[HSE06] orthorhombic As1 Mo1 Ni1 O1 (space group Pmmn): computed band gap = 0.00 eV
[GW (G0W0 from r²SCAN)] monoclinic Ba2 Cu3 S6 V1 (space group C2/c): computed band gap = 1.42 eV
[HSE06] monoclinic Ce1 Np2 Se6 Tl2 (space group C2/m): computed band gap = 1.29 eV
[HSE06] trigonal Ir1 O6 Rh1 Sr1 (space group P312): computed band gap = 1.02 eV